Computed values

Q: What does RS-DDH give for substitutional germanium on the phosphorus site (Ge_P) in hexagonal KZnP (P6₃/mmc) (1 out of 8)?
A: The calculated gap between the highest occupied and lowest unoccupied levels is 0.000 eV.

Task: estimate the HSE06 result for orthorhombic CsRb₂MgBr₅ (Immm).
Answer: calculated largest gap near EF 4.934 eV and calculated gap between the highest occupied and lowest unoccupied levels 4.934 eV

Q: What does HSE06 give for monoclinic Sr₄Ca₂SSe₃Te₂ (C2/m)?
A: The ΔE_mix vs. C2/m Ca₆SSe₃Te₂ and C2/m Sr₆SSe₃Te₂ is 28.33 meV/atom.

Task: estimate the SCAN result for monoclinic Si₁₀C₉Br (Cm) (two widely spaced dopants) (remark: doubtful: it includes the strain energy of another functional's geometry).
Answer: defect pairing energy (negative when pairing is favourable) -0.460 eV

Q: What does r2SCAN give for the (101̄0) facet of rhombohedral Sc₄Rh₂CoPd (R3̄m) (5.2 Å thin film)?
A: The vacuum work function is 3.44 eV.

Task: estimate the EAM (force field) result for tetragonal Pd₅Ag₄ (I4/mmm).
Answer: elastic stiffness c44 59.18 GPa, Poisson's ratio (Hill) 0.377, longitudinal acoustic velocity (polycrystalline average) 4.176 km/s, transverse acoustic velocity vT in polycrystalline form 1.856 km/s and Debye temperature from elastic constants 249.4 K

Task: estimate the HSE03 result for the (001) facet of trirutile Cr₂TeO₆ (18.3 Å thin film).
Answer: CBM depth below vacuum 5.77 eV

Q: What does HSE06+D3 give for monoclinic W₂MoSe₂S₂Te₂ (Cm)?
A: The mean separation ⟨d⟩ between sulfur and its 3 closest neighbors is 2.402 Å and the mean separation ⟨d⟩ between selenium and its 3 closest neighbors is 2.522 Å.

Task: estimate the WC result for a free-standing 2D crystal of In₃SeF₇ (remark: doubtful).
Answer: CBM depth below vacuum 4.49 eV

Q: What does LDA give for a neutral zirconium vacancy defect (Vac_Zr) in tetragonal Zr₄FeCo (I422) (24-atom supercell)?
A: The DOS near EF (about ±0.4 eV) is 1.131 states/eV per atom.

Q: What does HSE06 give for a neutral gallium vacancy defect (Vac_Ga) (next to 4 As) in trigonal InGa₂N₂As (P3m1) (48-atom supercell) (remark: doubtful)?
A: The total spin moment per cell is 0.000 μB and the largest single-site spin moment (m_max) is 0.000 μB.

Task: estimate the SG4 result for Ge substituting for Al (site 1 of 2) in Sc4Al3N7 (C2/m) (1 in 9).
Answer: ΔE_sub 3.07 eV

Task: estimate the LDA result for substitutional bismuth on the indium site (Bi_In) in rhombohedral Sc₃InS (R3̄m) (1 out of 7).
Answer: DOS near EF (about ±0.4 eV) 0.776 states/eV per atom

Q: What does r2SCAN+D3(BJ) give for HfZrSn2Se8 (P-1)?
A: The formation energy is -0.94 eV/atom.

Task: estimate the MS-B86bl result for a neutral zinc vacancy defect (Vac_Zn) in tetragonal La₂Rh₃ZnSi₄ (P4̄m2) (40-atom supercell).
Answer: DOS near EF (about ±0.4 eV) 0.624 states/eV per atom

Q: What does HSE06 give for a neutral interstitial hydrogen atom (Hᵢ) in tetragonal K₂NaIrCl₆ (I4/m) (30-atom supercell) (remark: doubtful)?
A: The calculated largest gap near EF is 1.946 eV.

Q: What does HSE12s+SOC give for the (100) facet of monoclinic Ba₂GaSnAs (P2₁/m) (22.6 Å thin film)?
A: The calculated band gap Eg is 0.19 eV.

Q: What does vdW-DF2 give for monoclinic In₃Bi₂SbS₆ (Cm)?
A: The hole effective mass mh* harmonically averaged over directions is 0.776 m_e.

Q: What does PBEsol+SOC give for cubic Ba₂RuInO₆ (Fm3̄m) (remark: not the ground state)?
A: The largest single-site spin moment (m_max) is 1.869 μB and the largest single-atom μ_orb (magnitude) is 0.040 μB.

Task: estimate the HSE06 result for the (112̄0) facet of hexagonal Rh₃Cu (P6̄m2) (5.3 Å thin film).
Answer: calculated band gap Eg 0.00 eV

Q: What does LDA give for substitutional silicon on the indium site (Si_In) in tetragonal Mg₂AgInSe₄ (I4̄2m) (1 out of 5)?
A: The calculated largest gap near EF is 0.998 eV and the calculated gap between the highest occupied and lowest unoccupied levels is 0.000 eV.

Task: estimate the PBEsol result for the (001) facet of rock-salt yttrium antimonide (Fm3̄m) (12.2 Å thin film).
Answer: vacuum work function 4.18 eV

Task: estimate the AM05 result for a (100)-oriented slab of LaZnGa₃ (≈9 Å thick, Ga → Al substitution at the outermost Ga sites) (remark: doubtful).
Answer: DOS near EF (about ±0.2 eV) 0.493 states/eV per atom

Task: estimate the PET-OMat-S (machine-learned potential) result for substitutional tungsten on the chromium site (W_Cr) in tetragonal NbCrN (P4/nmm) (1 out of 8).
Answer: ΔE_sub 0.18 eV